PBEsol gives a (0 2 1)-oriented surface of intermetallic SrInSn4 [Cmmm, orthorhombic] (remark: perhaps lowered by a distortion) a specific surface energy of 0.43 J/m².
r²SCAN predicts that Mo2AlSi3 [P3112] (spin-orbit: if heavy) has a logarithmic average phonon frequency ω_log of 29.1 meV and a λep⟨(ħω)²⟩ in r²SCAN, including any correction for spin–orbit coupling of 219 meV².